Simulation summary

Ru9Ir5 (P3m1) by DFT-HSE06 => formation enthalpy 0.0 eV atom⁻¹
ScNbSi (P4/nmm) by DFT-HSE06 (remark: doubtful: it includes the strain energy of another functional's geometry) => formation enthalpy -0.7 eV atom⁻¹